Compound, Space group, Case, Functional, Result
GaInO₄V, "Imma, No. 74", -, r²SCAN, largest site-resolved magnetic moment 2.14 μB; saturation magnetization 0.00 T; absolute spin polarisation at the Fermi level 0.00 %; ferromagnetic stabilization energy relative to the lowest competing magnetic order -103 meV per magnetic atom
F₄LiOW, "P4/n, No. 85", temperature: 300, Boltzmann equation in the hybrid HSE06, average phonon broadening relative to mode frequency at 300 K from the BTE with the HSE06 hybrid functional 7.75 %; HSE06 BTE fraction of phonon thermal conductivity arising from intermode tunneling at 300 K 24.39 %
Al₄C₅Si₂, "R3̄m, No. 166", -, r²SCAN, total magnetic moment per atom 0.0 μB/atom
O₆TeZn₃, "Ia3̄, No. 206", -, r²SCAN, mass density 6.28 g/cm3; E_compound − E_competing phases 44 meV/atom; cohesive energy E_c 3.80 eV atom⁻¹
OZr₂(111) surface, "Pnnm, No. 58", -, r²SCAN, WF 3.5 eV
B₆Nb₅Ni₂Tc(201) surface, "Cm, No. 8", non-spin-polarized, PBEsol, surface energy 3.5 J/m2
ZnBeSiO4, I-4, temperature: 300, "Boltzmann equation in PET-MAD, on a structure that the potential relaxed and DFT didn't", "directionally averaged lattice contribution to the thermal conductivity at 300 K (MLFF + BTE) 19.45 W/m·K; MLIP-BTE lattice thermal conductivity κ_L in the best-conducting direction at 300 K 21.77 W/m·K; lattice thermal conductivity along the least conductive direction at 300 K (BTE, machine-learned potential) 18.29 W/m·K; lattice thermal conductivity anisotropy ratio κ_max/κ_min at 300 K (BTE, machine-learned potential) 1.19; isotopically pure mean κ_L at 300 K (MLIP, BTE) 20.36 W/m·K; MLIP-predicted mean relative line width of the phonon modes at 300 K from the Peierls-Boltzmann equation 0.96 %"
zeta-Mn2N, Pbcn, -, r²SCAN, modulus of rigidity 86 GPa; elastic modulus (E) 205 GPa
MgHf5N6, C2/m, -, r²SCAN, formation energy from the elements -1.8 eV atom⁻¹
Be₂Ni₃Si₄, "Imm2, No. 44", -, linear response in PBEsol, electron-phonon coupling strength 0.63
Cd₉Cs₈Te₁₅, "Cm, No. 8", -, HSE06, calculated minimum vertical gap between the valence and conduction bands 1.09 eV; calculated electronic band gap E_g with SOC included 0.99 eV
CoGaV₆, "Pm3̄, No. 200", -, PBEsol, logarithmic average phonon frequency ω_log 23.6 meV; London penetration depth λ_L in the clean limit 95 nm; ξ_clean 7 nm; superconducting gap anisotropy on the Fermi surface 27 %; electron–phonon coupling constant times mean square phonon energy 659 meV²